Calculated properties

* Pb2Sn6Se5S3 (Cm): LDA (remark: doubtful: it includes the strain energy of another functional's geometry) ΔH_mix relative to PbSn3S4 (Pm) and PbSn3Se4 (Pm) 9.676 meV per atom
* PbSn3SeS3 (Cm): HSE06 (remark: doubtful: it includes the strain energy of another functional's geometry) ΔH_mix relative to PbSn3S4 (Pm) and PbSn3Se4 (Pm) 2.988 meV per atom